Calculated properties

[r2SCAN] amorphous InGaZnO4 of low density (5.53 g/cm³), In atom (neighbours O at 2.05, 2.07, 2.13, 2.13 and 2.17 Å; nearest metal Ga at 2.94 Å; 2.67 Å from the defect) at interstitial H (charge +1; as a hydroxyl; nearest metals In at 2.6 Å, In at 2.7 Å, Zn at 2.8 Å, Zn at 3.0 Å and In at 3.1 Å) (remark: such values missed their lab check, which had only other elements; a learned potential made the glass): quadrupole coupling C_Q of ¹¹⁵In = 221 MHz, field-gradient asymmetry η = 0.29